DFT results

We ran r2SCAN on a carbon-for-silicon substitution next to a fluorine-for-oxygen substitution in alpha-quartz SiO2 (charge 0, C1 symmetry, local vibrational mode: the highest of 4, mainly a stretch of O-C) (remark: its lab check passed, but had no case like this) and found that its change in harmonic wavenumber when the defect's carbon-12 atom is replaced by carbon-13 is -14.8 1/cm and its ¹⁶O → ¹⁸O isotope shift of the harmonic frequency for an O atom 1.35 Å from the defect C atom is -32.0 1/cm.

When H atom elimination upon electron attachment to isolated CHF2CF2CH2F yielding CHF2CF2CHF⁻ as fragments held weakly together (parent molecule: 1,1,2,2,3-pentafluoropropane) is calculated with ωB97M-V//ωB97X-D3(BJ) (remark: not checked against measurements), the thermodynamic threshold energy at 0 K is 1.74 eV.

When the reaction B-N + H2O → B-OH + H-N of one molecule with one B-N bond in H-containing amorphous SiBCN (8 at.% H, simulated as Si28B24N54C8H10) (one typical site, d(B–N) = 1.51 Å, attacked B bound to 2 N + 1 C, leaving N to 1 B + 2 Si, ∠(attacked–leaving–neighbor) = 124°, 140°) is calculated with r²SCAN+rVV10 (remark: this method missed its lab check on reaction energies; the glass is a bond-switching model; this glass's gap and easiest reactions may be those of defects), the energy of the product minus that of the free molecule plus the empty glass is -0.57 eV.

When gaseous Mo(OH)⁺ (quintet, cation of: hydroxomolybdenum) is calculated with ωB97X-D3(BJ), the net Hirshfeld charge on the Mo atom is 1.11 e, the sum of Hirshfeld atomic charges over the OH ligand is -0.11 e, the Mo Hirshfeld spin population is 3.82 and the unpaired spin population on the hydroxyl ligand from Hirshfeld analysis is 0.18.

We ran r²SCAN+rVV10 on the reaction Ge2H6(g) → Ge2H5* + H* (dissociative adsorption) at the two atoms of one dimer (bare Ge and bare Ge) on H/Ge(001)-(2×1), H-covered everywhere but the reaction site (cell cross-section 2.56 nm² parallel to the surface) and found that its transition-state interatomic distance of the Ge–Ge bond made in the reaction is 2.99 Å, its transition-state interatomic distance of the H–Ge bond made in the reaction is 1.67 Å, its transition-state interatomic distance of the Ge–H bond broken in the reaction is 1.83 Å and its lower bound on ν_imag at the transition state is 190 1/cm.

When atomic O adsorbed on amorphous HfO2 with 6.7 F per nm² (coverage 0.84 per nm²) is calculated with r²SCAN+rVV10 (remark: one small patch, and a learned potential made the glass; the surface is metastable, as it has a lower form; a bond of the surface opens), the shortest bond from adsorbate O to surface Hf is 2.15 Å and the shortest bond length between adsorbate O and surface O is 1.47 Å.

We ran PBEsol on HSE06 geometries on arsenic on a lattice site next to platinum on a lattice site in Si (charge 0, spin 1/2, about Cs symmetry, nucleus: Pt with 3 Si at 2.31 to 2.33 Å and 1 As at 2.43 Å, part of the defect and with the most spin) (remark: transition-metal guests' couplings missed their lab check; the orbital term is left out, and may be large) and found that its anisotropic ¹⁹⁵Pt hyperfine coupling constant b (A∥ = a + 2b) is 204 MHz.

We ran HSE06-D3(BJ)//r²SCAN+rVV10 on Mo(CO)6 adsorbed on H-terminated 4H-SiC(0001) (one H per surface Si atom) (cell footprint 0.98 nm²) (remark: not checked against measurements; on the hexagonally stacked one of this polytype's two terraces) and found that its molecular E_ads, negative for exothermic adsorption is -0.43 eV.

We ran transition-state theory on rev-vdW-DF2//r²SCAN+rVV10 on the reaction SiH3CH3(g) → SiH2CH3* + H* (dissociative adsorption; SiH2CH3 goes to the Ge atom and H to the B atom) at the two atoms of one dimer (bare Ge and bare B) on adsorbate-free Ge(001)-(2×1) (cell cross-section 2.56 nm² parallel to the surface) (remark: r2SCAN+rVV10 missed its lab check on barriers; a barrierless path may exist; a higher saddle may lie on the way; a lower path may exist; the saddle covers only a later part of the step; the saddle may be that of another motion) and found that its log₁₀ of the rate of crossing the barrier from the gas, per free site, in s⁻¹, at p = 1 Torr and T = 300 °C is 4.6, its log₁₀ of the rate of crossing the barrier from the gas, per free site, in s⁻¹, at p = 1 Torr and T = 400 °C is 4.2, its log₁₀ of the rate of crossing the barrier from the gas, per free site, in s⁻¹, at p = 1 Torr and T = 500 °C is 3.9, its common logarithm of the rate constant in s⁻¹ for going from the path's initial state over the barrier at 300 °C is 11.8, its common logarithm of the rate constant in s⁻¹ for going from the path's initial state over the barrier at 400 °C is 12.0 and its common logarithm of the rate constant in s⁻¹ for going from the path's initial state over the barrier at 500 °C is 12.0.

We ran PBE0-D3(BJ)//ωB97X-D3(BJ) on the gas-phase dissociative ionization e⁻ + GaMe(vinyl) → Ga(vinyl) + CH3⁺ + 2 e⁻ (remark: not checked against measurements) and found that its thermodynamic threshold energy at 0 K is 11.42 eV.

When the reaction CH3CN* + O* → CH2CN* + OH* on Cu(111) is calculated with harmonic transition-state theory on rev-vdW-DF2 (remark: this method missed its lab check on barriers), the log₁₀(k_−1/s⁻¹), reverse step, per site with θ = 1 for each reacting adsorbate, T = 300 °C is 10.8.

We ran transition-state theory on r²SCAN+rVV10 on tetrakis(dimethylamido)titanium adsorbed on clean Co(0001) surface (cell footprint 0.84 nm²) (remark: crowded by its periodic images) and found that its molecular desorption activation energy from the local Arrhenius slope at 250 °C is 2.17 eV, its log10 of the prefactor of molecular desorption in s⁻¹ at 250 °C is 22.5, its log10 of the first-order rate constant for molecular desorption in s⁻¹ at 150 °C is -3.3, its log10 of the first-order rate constant for molecular desorption in s⁻¹ at 250 °C is 1.6, its log10 of the first-order rate constant for molecular desorption in s⁻¹ at 350 °C is 5.0 and its log10 of the first-order rate constant for molecular desorption in s⁻¹ at 450 °C is 7.4.

We ran r2SCAN on an O atom (bonded to 1 In, 1 Ga and 1 Zn; 3.12 Å from the defect) at an O vacancy (charge 0; the missing O was bonded to 1 In and 3 Zn; nearest metals Zn at 1.6 Å, In at 1.7 Å, Zn at 1.8 Å, Zn at 2.8 Å and Zn at 3.3 Å) in InGaZnO4 (amorphous) (remark: such values missed their lab check; a learned potential made the glass; includes a lasting rearrangement of the glass) and found that its electric quadrupole coupling constant C_Q of the O-17 nucleus is 3.40 MHz and its quadrupolar asymmetry parameter ηQ is 0.60.

When a pair of neutral O and Mg atoms in vacuum (spin treatment: unrestricted, state: lowest found) is calculated with scalar-relativistic CCSD(T) (remark: unlike r2SCAN's), the twice the total spin projection (2S_z) at 0.125 Å is 2.

When an M-phase (P21/c) ZrO2 (110) film with 8 layers of metal ions and vacuum on both sides (surface peroxide formed by adding 1 O to each face of the 39 Å² cell) is calculated with r²SCAN+rVV10 (remark: not checked against measurements; rough), the singlet-to-triplet excitation energy is 3.5 eV.

We ran r2SCAN on N at the metal/ceramic-type coincidence boundary joining Rh(111) to the Si-terminated (111) face of 3C-SiC (1 solute per 0.75 nm², 4:3 surface unit cell match, twist angle 30°, SiC strain 0.7% and 0.7%) (remark: not checked against measurements; an idealized interface, with no sites tried inside the SiC) and found that its segregation energy at the most stable site, relative to an interstitial site in bulk Rh (negative = favorable segregation) is -1.06 eV.

When MoBr2(ads) on Mo(321) is calculated with rev-vdW-DF2 (remark: some starts fell apart, so it may be short-lived), the total net Bader charge summed over the adsorbate atoms is -0.78 e, the work function shift on adsorption at 1 adsorbate per 1.11 nm² is 0.09 eV and the highest-frequency harmonic mode of the adsorbate is 222 1/cm.

We ran r²SCAN+rVV10 on polar orthorhombic (Pca21) Hf0.5Zr0.5O2 with In on 12.5% of the cation sites and compensating vacancies on 3.12% of the O sites (mechanically free, single Hf14Zr14In4O62 SQS, monodomain, long axis as 1, polarization as 3, sign of P taken from the fluorite reference) (remark: not checked against measurements) and found that its stress-form piezoelectric constant (e31) is 0.09 C/m2, its stress-form piezoelectric constant (e32) is -1.46 C/m2, its stress-form piezoelectric constant (e15) is 0.13 C/m2 and its stress-form piezoelectric constant (e24) is 0.72 C/m2.

When the product complex of the gas-phase ligand exchange AlH(CH3)2 + AlH3 → AlH2(CH3) + AlH2(CH3) (multiplicity = 1) is calculated with ωB97X-D3(BJ), the entropy difference ΔS vs. free reactants (298 K, 1 bar) is -160.5 J/(mol K), the d(Al–Al) of the additional bond between the reactants is 2.59 Å, the Mayer bond order (MBO) of the additional Al···Al interaction between the reactants is 0.35, the bond length d_Al–H of the additional bond between the two reacting species is 1.74 Å, the MBO of the extra Al–H bond between the two reactants is 0.47 and the Hirshfeld group charge Q of the atoms originating from the first reactant is 0.00 e.

We ran r²SCAN+rVV10 on a P4mm BaTiO3(001) slab between two MoO2-terminated SrMoO3(001) electrodes held at the same potential (tFE = 17 cation layers, BaO-terminated, cubic perovskite SrMoO3 strained to the FE lattice, sharp interfaces, single domain) (remark: the same calculation in HSE06 missed its lab check; carriers spilled into the film in r2SCAN+rVV10, so barriers and fields reflect a pinned band edge, not the interface) and found that its electron barrier height for polarization directed away from the interface is 0.23 eV, its electron injection barrier at the electrode to which the polarization points is -0.33 eV, its hole injection barrier at the electrode from which the polarization points away is 1.98 eV and its hole barrier Φh at the interface with positive bound polarization charge is 2.54 eV.

When migration of the phosphorus interstitial in cubic RuAl (Pm-3m, No. 221) is calculated with PBEsol on rescaled r²SCAN geometries (remark: not checked against measurements), the activation barrier for 3D migration neglecting zero-point vibrational energy is 0.32 eV and the energy barrier to diffusion in 3D with zero-point vibrational energy from r2SCAN is 0.29 eV.

We ran detailed balance with unit sticking on optB88-vdW//rev-vdW-DF2 on CO on Al/Co-terminated CoAl(110) (remark: the same calculation in rev-vdW-DF2 missed its lab check on binding energies) and found that its log10 k_des(200 °C) in s⁻¹ is -7.1, its log10 k_des(300 °C) in s⁻¹ is -3.2 and its log10 k_des(400 °C) in s⁻¹ is -0.4.

When a chlorine-for-oxygen substitution in C-type Y2O3 (lowest formation energy configuration for each q) is calculated with HSE06 (remark: not checked against measurements), the defect relaxation volume in charge state +1 at EF = E_VBM is 11.9 Å3, the V_rel (q = +1, EF = CBM) is 16.5 Å3, the lower bound over defect orientations of the formation energy change per unit tensile biaxial strain in the (001) plane, charge +1, Fermi level at VBM is -137 meV/%, the maximum dE_f/dε over defect orientations for biaxial tensile strain in the (001) plane, q = +1, EF at the VBM is -76 meV/%, the strain derivative of the defect formation energy for uniaxial stress along [110] (tensile strain positive), charge state +1, EF at the VBM, minimum over defect orientations is -109 meV/% and the maximum strain derivative of the defect formation energy over orientations, uniaxial tension along [110], charge state +1, Fermi level at the VBM is 9 meV/%.

When Al on Cu's site paired with one Cu vacancy in CuAl (C2/m) (cell with β = 125°) is calculated with RPBE (remark: not checked against measurements), the association energy (Cu vacancy and Al on Cu's site, positive if bound) is 0.09 eV.